According to LAK on r2SCAN geometries, an In atom (bonded to 5 O; to 4 O without the defect; 2.59 Å from the defect) at interstitial H (charge -1; as a hydroxyl; nearest metals Ga at 2.4 Å, In at 2.5 Å, Zn at 2.6 Å, In at 2.6 Å and Ga at 3.5 Å) in amorphous InGaZnO4 generated with a cooling rate of 3 K/ps (remark: such values missed their lab check, which had only other elements; a learned potential made the glass; metals trap two of the electrons, and in HSE06 such forms are almost never as stable as charge +1; includes a lasting rearrangement of the glass) has a nuclear quadrupole interaction constant C_Q(¹¹⁵In) of -267 MHz.